Computed values

polar orthorhombic HfO₂ (Pca2₁), C on the O site, charge +1, spin 1/2, on the O site with 4 Hf at a mean 2.18 Å, about C1 symmetry, nucleus: Hf with 6 O at 2.05 to 2.25 Å and 1 C at 2.36 Å, 2.36 Å from the atom with the most spin
functional: PBEsol on HSE06 geometries
remark: the electron may be partly the host's own
net spin on the atom (in its Voronoi cell): 0.056 electrons

diamond cubic Si (Fd-3m), As on Si's site next to Pt on Si's site, charge 0, spin 1/2, about Cs symmetry, nucleus: Si with 1 Pt at 2.31 Å and 3 Si at 2.33 to 2.39 Å, 2.31 Å from the atom with the most spin
functional: hybrid DFT (HSE06)
net spin on the atom (in its Voronoi cell): 0.015 electrons
net s spin on the atom (in its PAW sphere): -0.002 electrons
net p spin on the atom (in its PAW sphere): -0.005 electrons
net d spin on the atom (in its PAW sphere): 0.005 electrons

4H-SiC, As on the Si site complexed with the Si vacancy, 4H polytype, charge -1, spin 1, on the quasi-cubic site of Si and the quasi-cubic site of Si, about C1 symmetry, nucleus: C with 3 Si at 1.83 to 1.84 Å, with the most spin
functional: r2SCAN on HSE06 geometries
net spin on the atom (in its Voronoi cell): 0.665 electrons

sinoite (Si₂N₂O), N on the O site complexed with the O vacancy, charge 0, spin 1/2, about Cs symmetry, nucleus: Si with 4 N at 1.69 to 1.73 Å, 1.69 Å from the atom with the most spin, mean of 2 alike
functional: PBEsol on HSE06 geometries
net spin on the atom (in its Voronoi cell): 0.001 electrons

m-ZrO₂, interstitial Zr, charge +3, spin 1/2, about C1 symmetry, nucleus: Zr with 7 O at 2.01 to 2.36 Å and 1 Zr at 2.57 Å, 2.57 Å from the atom with the most spin
functional: r2SCAN on HSE06 geometries
net spin on the atom (in its Voronoi cell): 0.329 electrons

low quartz (SiO₂), C on the O site complexed with C on the Si site, charge +1, spin 1/2, about C1 symmetry, nucleus: Si with 4 O at 1.59 to 1.70 Å, 4.01 Å from the atom with the most spin
functional: DD-PBE0 on HSE06 geometries
net spin on the atom (in its Voronoi cell): 0.003 electrons

beta-Si3N4 (P63/m), C on N's site next to interstitial H, charge -1, spin 1/2, on the N site with 3 Si at a mean 1.74 Å, about Cs symmetry, nucleus: Si with 4 N at 1.73 to 1.84 Å, with the most spin, mean of 2 alike
functional: PBEsol on HSE06 geometries
remark: this charge is never the stable one
net spin on the atom (in its Voronoi cell): 0.194 electrons

zinc-blende Si₀.₅Ge₀.₅, C on the Si site complexed with H at an interstitial site, an ordered alloy, charge 0, spin 1/2, about C3v symmetry, nucleus: Ge with 4 Si at 2.40 to 2.41 Å, 3.92 Å from the atom with the most spin, mean of 6 alike
functional: PBEsol on HSE06 geometries
net spin on the atom (in its Voronoi cell): 0.005 electrons

C (Fd-3m), vacancy of C next to interstitial H, charge -2, spin 1/2, about Cs symmetry, nucleus: C with 4 C at 1.48 to 1.55 Å, 1.48 Å from the atom with the most spin, mean of 2 alike, the higher in isotropic coupling's size of 2 such
functional: r2SCAN on HSE06 geometries
net spin on the atom (in its Voronoi cell): -0.007 electrons